C6H10BaNiO11 (space group Cc) by r2SCAN+U+rVV10 shifted to the HSE06 gap => refractive index at 589 nm in a direction 24° from the a axis 1.55, n$_{b}$(589 nm) 1.63, n (λ = 589 nm, E at 25° to c) 1.66
CaBiO$_{3}$ (space group P2$_{1}$/c) by r2SCAN meta-GGA => mean atoms-in-molecules (AIM) basin volume for Ca 12.2 Å³, mean atoms-in-molecules (AIM) basin volume for Bi 15.0 Å³, mean atoms-in-molecules (AIM) basin volume for O 14.9 Å³